Calculated properties

## AgSb2Te4 in R-3m, rhombohedral
r2SCAN+rVV10 results
shear modulus: 16 GPa
Young's modulus: 41 GPa